Computed values

We ran r²SCAN+rVV10//rev-vdW-DF2 on H loss from adsorbed Ni(CH2CHCH2)2 to give Ni(CH2CHCH2)(CH2CHCH)* and H* on the Al/Ni termination of NiAl(110) in the presence of preadsorbed Ni (22.4 atoms nm⁻²) (periodic surface cell of 0.94 square nanometres) (remark: the same calculation in rev-vdW-DF2 missed its lab check on clean surfaces' barriers; the surface itself rearranges; may include the slab's own magnetism; the layer rearranges into a higher form than its reference, and a lower one may exist; an adsorbed state may be short-lived) and found that its ETS − EIS, with the adsorbed reactant as initial state is 0.99 eV.
We ran LAK on r²SCAN geometries on a Ga atom (bonded to 4 O; 3.25 Å from the defect) at an O vacancy (charge +2; the missing O was bonded to 2 In and 1 Ga; nearest metals Ga at 2.0 Å, In at 2.4 Å, In at 2.4 Å, Zn at 3.1 Å and Ga at 3.3 Å) in amorphous phase of In-Ga-Zn-O with 2:1:2 cation stoichiometry (remark: such values missed their lab check; a learned potential made the glass) and found that its quadrupole interaction constant C_Q of the ⁷¹Ga nucleus is 14.4 MHz.
When the band of the O-H stretch of weakly hydrogen-bonded OH bonded to Si (the higher in wavenumber of 2 such; one mode per cell) at the reacting site before the step O-HfBr3* + NH3 → O-HfBr2(NH2)* + HBr (earlier: HfBr4 binds at O-H and loses Br as HBr) on low-cristobalite SiO2(101) (single-silanol coverage: 4.9 nm⁻²) (slab model with a cell area of 1.6 nm²) is calculated with HSE06-D3(BJ) (remark: not checked against measurements), the IR intensity per cell from the dynamic dipole normal to the surface is 4.4 km/mol.
When the reaction Se-Se + H2 → Se-H + H-Se of one molecule with one Se-Se bond in amorphous phase of As2Se3 (at one typical 2.37 Å bond, attacked Se bonded to 1 Se and 1 As, leaving Se bonded to 1 Se and 1 As at 101° to the bond) is calculated with PBE0-D3(BJ) on r²SCAN+rVV10 geometries (remark: barely checked against measurements; a learned potential made the glass; other bonds change too; probably about 0.2 eV too low, to judge by coupled cluster on molecules), the energy of the activated complex relative to the free gas and the bare glass is 2.06 eV and the E_act with respect to the molecule's most favorable state next to the bond is 2.06 eV.